Computed values

Crystal & Space group & Method & Density of states within about 0.4 eV of the Fermi energy [states/eV per atom] \\
\hline
Ba₂Mg₆Si₂Ge & Cm, monoclinic & BLYP & 0.376 \\